{"compound": "Sr₃Ag₈In₃", "space_group": "No. 12", "method": "DFT-r2SCAN", "near-Fermi-level density of states (DOS, window half-width ≈ 0.4 eV) [states/eV per atom]": 0.429}
{"compound": "HfWMo2Si8", "space_group": "Cmmm", "system": "neutral Si vacancy (next to 2 Hf, 1 Mo, 9 Si and 2 W), 24-atom cell", "method": "DFT-PBEsol", "remark": "doubtful: a label or description may not fit the structure that was computed", "near-Fermi-level density of states (DOS, window half-width ≈ 0.4 eV) [states/eV per atom]": 0.382}